Computed values

Compound; System; Method; Remark; (+2/+1) charge transition level above the VBM of 4H-SiC [eV]
interstitial C near the interface of SiO2 on 4H-SiC(11-20); 2.2 Å into the amorphous SiO2 from interface 1, bonded to 1 O + 1 Si at charge +2, bonded to 1 O + 2 Si at charge -2; TASK; "one site in one model; one charge is only metastable; includes a wider rearrangement of the stack; the defect moves or rebonds away from this site; the same calculation in HSE06 missed its lab check"; -0.84